Calculated properties

At the r²SCAN+rVV10 level, cubic Rb2NaPBr6 (space group Fm-3m, no. 225) shows an energy offset between the first and second valence bands of 0.45 eV.
At the r²SCAN+rVV10 level, rhombohedral Ta2CTe2 (space group R-3m, no. 166) shows an electron occupation of the 5d subshell per tantalum atom of 3.9, an occupied Ta 5d band center relative to the Fermi level of -3.73 eV, an electron occupation of the 2p subshell per carbon atom of 3.4, an occupied C 2p band center relative to the Fermi level of -4.92 eV, an electron occupation of the 5s subshell per tellurium atom of 1.8 and an occupied Te 5s band center relative to the Fermi level of -11.66 eV.
At the r²SCAN shifted to the HSE06 gap level, monoclinic LiVO3 (space group C2/c, no. 15) shows a refractive index (589 nm, 5° from c) of 1.97, a refractive index nb at 589 nm of 2.11 and a refractive index (589 nm, nearly ⊥ bc plane) of 2.13.
At the r2SCAN level, tetragonal La2MgAl2 (space group P4/mbm, no. 127) shows a volume-normalized absorption cross section of a small nanosphere in water (400–700 nm) of 19 μm²/μm³ and a volume-normalized absorption cross section of a small nanosphere in water (700–1350 nm) of 5.8 μm²/μm³.
According to r²SCAN+rVV10, monoclinic Cs2La2US6 (space group C2/m, no. 12) has a La quadrupolar coupling magnitude of 41.9 MHz and a La NQR frequency ν_NQR (highest line) of 8.99 MHz.
At the r2SCAN level, tetragonal MgZnPo2 (space group I-42d, no. 122) shows a r2SCAN band gap before spin-orbit correction of 1.00 eV.
At the r2SCAN level, tetragonal Pd5CuSb (space group P4/mmm, no. 123) shows a density of states at the Fermi level with spin-orbit coupling of 0.52 per eV per atom.
According to r2SCAN, tetragonal CrNi4Zn3 (space group P4/mmm, no. 123) has an elastic stiffness constant C11 of 266 GPa, an elastic stiffness constant C12 of 64.1 GPa, an elastic stiffness constant C13 of 155 GPa, an elastic stiffness constant C33 of 212 GPa, an elastic stiffness constant C44 of 129 GPa and an elastic stiffness constant C66 of 63.9 GPa.